Fe10OF19 (space group Amm2) was studied in r²SCAN+U, where its depth of the opposite-spin VBM below the overall VBM equals 0.11 eV and its spin splitting between the conduction band edges equals 2.23 eV. Within r2SCAN meta-GGA, Bi2O3(SeO4) (space group P1, no. 1) is found to have a depth of the opposite-spin VBM below the overall VBM of 0.01 eV and a spin splitting between the conduction band edges of 0.04 eV. Within r²SCAN+U, V3O3(PO4)2 (space group P21/c) is found to have a depth of the opposite-spin VBM below the overall VBM of 1.28 eV and a spin splitting between the conduction band edges of 0.86 eV. Within r²SCAN+U, Na3NpBr6 (space group P2_1/c, no. 14) is found to have a depth of the opposite-spin VBM below the overall VBM of 1.52 eV and a spin splitting between the conduction band edges of 0.77 eV. Within r2SCAN meta-GGA, CsRb2EuF6 (space group C2/m, no. 12) is found to have a depth of the opposite-spin VBM below the overall VBM of 1.87 eV and a spin splitting between the conduction band edges of 3.73 eV. Within r²SCAN+rVV10, K2NbCl6 (space group P4/mnc, no. 128) is found to have a depth of the opposite-spin VBM below the overall VBM of 2.58 eV and a spin splitting between the conduction band edges of 0.44 eV. Ca2NiNb2O8 (space group C2/c, no. 15) was studied in r²SCAN+U, where its depth of the opposite-spin VBM below the overall VBM equals 0.27 eV and its spin splitting between the conduction band edges equals 0.28 eV. CaLaCoFeO6 (space group Pc) was studied in r²SCAN+U, where its depth of the opposite-spin VBM below the overall VBM equals 0.55 eV and its spin splitting between the conduction band edges equals 0.47 eV.